m-HfO2(-111) with surface hydroxyls present as bridging OH (2.3 nm⁻²) and terminal OH (2.3 nm⁻²), 1.31 nm² periodic slab model; r2SCAN+rVV10 (remark: the reference surface relaxed to a lower form); slab HOMO energy vs. vacuum -6.82 eV; lowest unoccupied state of the slab, referenced to vacuum -1.99 eV